When C at a vacancy of Pt near Pt on Si's site in PtSi in Pnma is calculated with RPBE + defect scattering theory (remark: not checked against measurements; the crystal distorts easily, so it may depend on the cell; may depend on the cell's size), the average residual resistivity per at.% over crystal directions, dilute limit is 64.0 μΩ cm per at.%.
When a single additional Al atom in Al₃Ni in Pnma (on a Ni site, having kicked out the Ni atom) is calculated with LAK + defect scattering theory (remark: not checked against measurements; less reliable, as a host atom has left its site), the average residual resistivity per at.% over crystal directions, dilute limit is 21.0 μΩ cm per at.%.
When a single additional Co atom in nickel disilicide (NiSi₂) in Fm3̄m (on a Ni site, having kicked out the Ni atom) is calculated with r²SCAN + defect scattering theory (remark: not checked against measurements; the real crystal may never be dilute in its defects; less reliable, as a host atom has left its site), the residual resistivity increase per at.% of defects, dilute limit is 12.7 μΩ cm per at.%.
When the defect formed when C substituted on the Zr site rearranges in dizirconium silicide (Zr₂Si) in I4/mcm is calculated with PBEsol + defect scattering theory (remark: not checked against measurements; a host atom left its site as it relaxed), the average residual resistivity per at.% over crystal directions, dilute limit is 61.2 μΩ cm per at.%.
When F at a vacancy of Ni near Ni on Al's site in nickel monoaluminide (NiAl) in Pm3̄m is calculated with LAK + defect scattering theory (remark: not checked against measurements; another form has nearly the same energy), the residual resistivity increase per at.% of defects, dilute limit is 15.1 μΩ cm per at.%.
When a vacancy–O defect pair (Va_{Al}–Oᵢ) in zirconium trialuminide (Al₃Zr) in I4/mmm (vacancy on the 4d Al site of the D0₂₃ structure) is calculated with LAK + defect scattering theory (remark: not checked against measurements), the average residual resistivity per at.% over crystal directions, dilute limit is 31.1 μΩ cm per at.%.
When a vacancy–B defect pair (Va_{Ru}–Bᵢ) in ruthenium monosilicide (RuSi) in Pm3̄m is calculated with PBEsol + defect scattering theory (remark: not checked against measurements), the residual resistivity increase per at.% of defects, dilute limit is 11.7 μΩ cm per at.%.
We ran RPBE + defect scattering theory on a vacancy–C defect pair (Va_{La}–Cᵢ) in Al₂La in Fd3̄m (remark: not checked against measurements; a host atom left its site as it relaxed) and found that its residual resistivity increase per at.% of defects, dilute limit is 67.1 μΩ cm per at.%.